DFT results

ordered Sn0.5Si4.5C (P3, No. 143), -1% biaxial strain in the (0001) plane by PET-OMAD-S (machine-learned potential) → volume 16.8 A^3/atom
In2GaAlO6 (P-6m2), +2% biaxial strain in the (0001) plane, other dimensions held by PBE → strain energy 11.13 meV per atom, mean in-plane normal stress in the tension-positive convention 7.289 GPa
Li8PbO6 (R-3), -1% biaxial strain in the (11-20) plane by PBEsol (remark: doubtful) → directional harmonic mean hole mass ⟨1/mh*⟩⁻¹ 1.487 m_0
RuMoN2 (R-3m, No. 166) by PBEsol → DOS within ~0.2 eV of EF 0.707 states/eV per atom, Fermi-surface average of vF 4.647 10⁵ m/s
YScIn2N4 (Pmm2, No. 25) by PBE → cell parameter a 3.351 angstrom, lattice parameter b 4.744 angstrom, length of lattice vector c 6.576 angstrom, ρ 6.665 g cm⁻³, ⟨dNN⟩ 2.316 angstrom, shortest Sc nearest-neighbour distance 2.269 angstrom
Pt3IrGeSi3 (Pm) by r2SCAN+rVV10 (remark: doubtful: it includes the strain energy of another functional's geometry) → formation enthalpy -0.65 eV atom⁻¹
Mg2PI (P3m1, No. 156), on the lattice of Mg2PBr by PBE → min. optical phonon freq. at Γ (imag. as negative) 75.76 cm⁻¹, average high-frequency dielectric constant 6.558, directionally averaged long-wavelength refractive index 2.561, ne − no -0.043
orthorhombic perovskite barium metatitanate by PBEsol+U (remark: doubtful) → energy relative to the Pm-3m phase 0.02 meV per atom